compound & space group & case & functional & remark & result \\
\hline
Cu$_3$Ni$_3$Sn$_2$ intermetallic & No. 69 & (100) plane strained biaxially by +3%, remaining dimensions unchanged & PET-OMat-S (machine-learned potential) & - & lowest optical-branch frequency at the BZ center (negative for an imaginary mode) 41.54 1/cm \\
Sn$_2$Si$_2$Ge & No. 160 & - & r2SCAN & - & average DOS within approximately ±0.4 eV of the Fermi level 0.046 states/eV per atom; max. Γ phonon freq. (computed cell) 407.9 1/cm; mixing enthalpy with respect to R3m Sn$_2$Si$_3$ and R3m Sn$_2$Ge$_3$ 10.18 meV per atom \\
tin mercury sulfide (SnHgS$_2$) & No. 166 & - & PBEsol & - & C$_{44}$ 4.94 GPa; Poisson's ratio (Hill) 0.278 \\
hafnium aluminum nitride (Hf$_2$AlN$_3$) & No. 71 & lattice parameters set to Hf$_2$ZrN$_3$ values & PBEsol & - & average DOS within approximately ±0.2 eV of the Fermi level 0.270 states/eV per atom \\
GaAlPAs & No. 160 & lattice parameters set to InAlPAs values & r2SCAN & - & calculated smallest direct gap 1.005 eV \\
BaNiPF & No. 129 & - & HSE06 & - & average DOS within approximately ±0.2 eV of the Fermi level 0.225 states/eV per atom \\
ScNbFe$_4$ intermetallic & No. 216 & - & PET-OMat-S (machine-learned potential) & - & aggregate compressional wave velocity V$_P$ 5.503 km s⁻¹; transverse elastic wave velocity in the polycrystal 2.903 km s⁻¹; Debye temperature (elastic) 403.6 K \\
Cu2Ga2Te3Se & C2 & - & PBEsol & - & transverse elastic wave velocity in the polycrystal 2.137 km s⁻¹; Debye temperature (elastic) 241.7 K \\
cadmium zinc selenide (CdZn$_3$Se$_4$) & No. 115 & biaxially strained by +0.75% in the (110) plane & r2SCAN & - & ΔE vs. the undeformed cell 0.589 meV per atom; direction-averaged in-plane stress σ$_{ip}$ (positive for tension) 0.515 GPa \\
BaAu intermetallic & No. 194 & - & PBEsol & - & C$_{33}$ 18.87 GPa; C$_{44}$ 4.02 GPa; max. Γ phonon freq. (computed cell) 114.9 1/cm; Poisson's ratio (Hill) 0.336; aggregate compressional wave velocity V$_P$ 2.094 km s⁻¹; transverse elastic wave velocity in the polycrystal 1.040 km s⁻¹ \\
barium manganese silicide (BaMnSi) & No. 129 & - & rVV10 & - & incompressibility 30 GPa \\
lead mercury telluride (Pb$_6$HgTe$_7$) & No. 139 & - & LDA & doubtful: it includes the strain energy of another functional's geometry & ΔE$_f$ -0.29 eV/atom \\